BN (F-43m), Si_B-Va_B, charge +1, spin 3/2, about Cs symmetry, nucleus: B with 4 N at 1.53 to 1.58 Å, 1.53 Å from the atom with the most spin by HSE06 hybrid DFT (remark: in a test radical the isotropic part was over 25% off the all-electron value) -> isotropic ¹¹B hyperfine coupling a -6.47 MHz, axial ¹¹B hyperfine coupling b (A∥ = a + 2b) 1.13 MHz